- alpha-KMo2O2(PO4)(P2O7): r²SCAN+U mean Bader atomic volume of potassium 21.9 Å3, mean Bader atomic volume of molybdenum 9.9 Å3, mean Bader atomic volume of phosphorus 2.8 Å3, mean Bader atomic volume of oxygen 16.2 Å3
- ScPd5 (P-62m): r2SCAN rigidity modulus 51.4 GPa, Young's modulus E 140 GPa, Poisson coefficient 0.36, ρ 10.3 g cm⁻³, K 166 GPa, universal anisotropy index (5G_V/GR + KV/KR − 6) 0.26
- CuMgAuO4 (Imma): r2SCAN (remark: elastically unstable) ρ 6.21 g cm⁻³
- C10H12AgF3N2O2 (P-1): r²SCAN + spin-orbit coupling spin-splitting energy ΔE (VB) 0.00 meV, k-linear spin-splitting coefficient of the valence band 0.00 eV Å, spin-splitting energy ΔE (CB) 0.00 meV, conduction-band spin-splitting constant α 0.00 eV Å